Computed values

Formula & System & Method & Remark & net GPC (Ru, 100 °C) [atoms/nm²] & net GPC (Ru, 200 °C) [atoms/nm²] & net GPC (Ru, 300 °C) [atoms/nm²] & net GPC (Ru, 400 °C) [atoms/nm²] \\
\hline
Ru-on-Ru(10-11) thermal ALD (Ru(EtCp)(dmpd) → CH$_3$OH) & doses: 10 Pa for 2 s then 100 Pa for 10 s, with 5 s purges, dmpd: 2,4-dimethylpentadienyl & a mean-field microkinetic model on RPBE//rev-vdW-DF2 (worse than guessing on published processes) & this model missed its lab check; the model has no sink for the precursor's carbon, so any that stays limits growth; no growth of Ru; that may be false, as this functional puts deposition too far uphill & 0.00 & 0.00 & 0.00 & 0.00 \\